Crystal, Space group, Theory, Result
NbMoSi₄, Cmme, GGA-PBEsol, cell volume per atom 13.9 Å³ per atom
SbGaSeTe₂, R3m, DFT-LDA, calculated band-gap energy 0.00 eV